Q: What does r2SCAN meta-GGA give for AuIr2Mg3La3 (P-62m, #189)?
A: The elastic tensor component C11 is 105 GPa, the elastic tensor component C12 is 56.9 GPa, the elastic tensor component C13 is 65.4 GPa, the elastic tensor component C33 is 113 GPa and the elastic tensor component C44 is 35.9 GPa.

Q: What does r2SCAN meta-GGA give for Nb2Ge (Pnma, #62)?
A: The elastic tensor component C11 is 319 GPa, the elastic tensor component C12 is 158 GPa, the elastic tensor component C13 is 97.6 GPa, the elastic tensor component C22 is 270 GPa, the elastic tensor component C23 is 123 GPa and the elastic tensor component C33 is 346 GPa.

Task: estimate the r2SCAN meta-GGA result for CuPd4Ti (C2/m, #12).
Answer: elastic tensor component C46 -0.1 GPa

Task: estimate the r2SCAN meta-GGA result for Zn3Pd2Sr2 (C2/m, #12).
Answer: elastic tensor component C11 80.4 GPa, elastic tensor component C12 34.9 GPa, elastic tensor component C13 35.5 GPa, elastic tensor component C22 105 GPa, elastic tensor component C23 66.0 GPa and elastic tensor component C33 79.8 GPa

Task: estimate the r²SCAN+rVV10 result for C14H18N4O4S2 (P-1, #2).
Answer: elastic tensor component C24 4.8 GPa, elastic tensor component C25 -4.3 GPa, elastic tensor component C26 1.1 GPa, elastic tensor component C34 1.7 GPa, elastic tensor component C35 0.9 GPa and elastic tensor component C36 -2.4 GPa

Q: What does r2SCAN meta-GGA give for MgScHfS4 (Imma)?
A: The elastic tensor component C44 is 34.9 GPa, the elastic tensor component C55 is 34.8 GPa and the elastic tensor component C66 is 18.4 GPa.

Task: estimate the r2SCAN meta-GGA result for HfLi2K2Se4 (C2/m, #12).
Answer: elastic tensor component C11 75.4 GPa, elastic tensor component C12 14.8 GPa, elastic tensor component C13 17.5 GPa, elastic tensor component C22 80.8 GPa, elastic tensor component C23 16.3 GPa and elastic tensor component C33 59.5 GPa

Q: What does r2SCAN meta-GGA give for Au6Mg8Sc (R-3, #148)?
A: The elastic tensor component C15 is 1.6 GPa.

Q: What does r2SCAN meta-GGA give for Al6HfSc (P4/mmm, #123)?
A: The elastic tensor component C11 is 201 GPa, the elastic tensor component C12 is 54.6 GPa, the elastic tensor component C13 is 54.9 GPa, the elastic tensor component C33 is 200 GPa, the elastic tensor component C44 is 77.4 GPa and the elastic tensor component C66 is 78.0 GPa.

Task: estimate the r²SCAN+rVV10 result for C12H20N14Ni (P-1).
Answer: elastic tensor component C45 -3.0 GPa, elastic tensor component C46 -4.6 GPa and elastic tensor component C56 0.0 GPa

Task: estimate the r²SCAN+rVV10 result for C13H10BrNO (P-1, #2).
Answer: elastic tensor component C11 25.4 GPa, elastic tensor component C12 12.3 GPa, elastic tensor component C13 6.2 GPa, elastic tensor component C22 15.9 GPa, elastic tensor component C23 5.4 GPa and elastic tensor component C33 40.3 GPa

Q: What does r2SCAN meta-GGA give for InSrGe (C2/m, #12)?
A: The elastic tensor component C11 is 72.0 GPa, the elastic tensor component C12 is 20.9 GPa, the elastic tensor component C13 is 29.3 GPa, the elastic tensor component C22 is 93.7 GPa, the elastic tensor component C23 is 36.4 GPa and the elastic tensor component C33 is 59.6 GPa.

Task: estimate the r²SCAN+rVV10 result for GaAgSiSe4 (I-4, #82).
Answer: elastic tensor component C11 59.5 GPa, elastic tensor component C12 24.3 GPa, elastic tensor component C13 36.7 GPa, elastic tensor component C33 58.6 GPa, elastic tensor component C44 30.1 GPa and elastic tensor component C66 26.9 GPa

Q: What does r2SCAN meta-GGA give for PtNiHf2 (P21/m, #11)?
A: The elastic tensor component C44 is 94.1 GPa, the elastic tensor component C55 is 31.2 GPa, the elastic tensor component C66 is 89.7 GPa, the elastic tensor component C15 is 31.7 GPa, the elastic tensor component C25 is -7.0 GPa and the elastic tensor component C35 is -13.3 GPa.

Q: What does r2SCAN meta-GGA give for IrSc3C4 (Immm, #71)?
A: The elastic tensor component C11 is 279 GPa, the elastic tensor component C12 is 139 GPa, the elastic tensor component C13 is 89.6 GPa, the elastic tensor component C22 is 412 GPa, the elastic tensor component C23 is 155 GPa and the elastic tensor component C33 is 405 GPa.

Q: What does r2SCAN meta-GGA give for Sc6As3Se2S (C2/m, #12)?
A: The elastic tensor component C46 is -8.5 GPa.